Simulation summary

| Compound | System | Theory | Remark | Result |
|---|---|---|---|---|
| free-standing ZrO2 slab (parent phase: tetragonal P42/nmc, orientation: (101), cation layers: 6) | indexed using lattice parameters 3.6, 3.6 and 5.2 Å, nothing adsorbed, 2 In-for-Zr substitution(s) with 1 O vacancy per 45 Å² cell, dopants at the film center | LDA on r2SCAN+rVV10 geometries | not checked against measurements; the doped film is only metastable; includes a rearrangement of a face | doping energy per In atom, bixbyite In2O3 source and m-ZrO2 sink 0.780 eV per In; magnitude of the dopant-induced change in the vacuum potential step across the slab 0.29 eV |
| aqueous Si-H bond oxidation of SiH3-H by H2O2 (with HF) | +3 explicit H2O, [etchant] = 1 mol/L, preassociated, alternative to the lowest path, stepwise oxidation | ωB97M-V/C-PCM//B3LYP-D4 | this method missed its lab check | Gibbs free energy of activation ΔG‡ at 25 °C for the greatest climb from the reactants or any previously reached minimum 142.9 kJ mol⁻¹ |